First-principles data

| crystal | case | theory | remark | lower bound on the transition state's imaginary frequency [cm-1] |
|---|---|---|---|---|
| α-cristobalite SiO2(101) slab with 4.9 single Si–OH groups per square nanometer of surface | reaction Sn-O-H* + TiCl4 → Sn-O-TiCl3* + HCl (next cycle's ligand exchange; following O-H* + SnCl4 → O-SnCl3* + HCl and then O-SnCl3* + H2O → O-SnCl2(OH)* + HCl and then O-SnCl2(OH)* + H2O → O-SnCl(OH)2* + HCl and then O-SnCl(OH)2* + H2O → O-Sn(OH)3* + HCl; the grafted Sn is bonded to one O and one OH of the surface), cell area 1.63 nm² | r²SCAN+rVV10 | the starting surface has a lower form; so low a frequency is only rough | 62 |
| Ge(111) with a single hydrogen atom chemisorbed on each first-layer germanium atom | etch step (*Ge)3Ge(OH) + H2O(g) + NH3(g) → (*Ge)2Ge(OH)2 + *GeH + NH3(g) (H2O breaking the Ge-Ge back bond, with NH3 as the proton's relay), cell area 1.25 nm² | r²SCAN+rVV10 | - | 928 |
| amorphous InGaZnO4 with 6.9 OH per nm² | reaction O-H* + In(NMe2)3 → O-In(NMe2)2* + HNMe2 (first ligand exchange), 1.16 nm² cell | r²SCAN+rVV10 | one patch of a glass that a learned potential made; so low a frequency is only rough | 110 |
| Al2O3(0001) (α phase) with a hydroxylated surface of 5.1 terminal and 5.1 bridging OH per square nanometre | etch step *Al + *OH + HBr(g) → *Al-Br + H2O(g) (HBr turning OH into H2O), cell area 1.37 nm² | r²SCAN+rVV10 | other bonds change too; the saddle covers only a later part of the step; so low a frequency is only rough | 71 |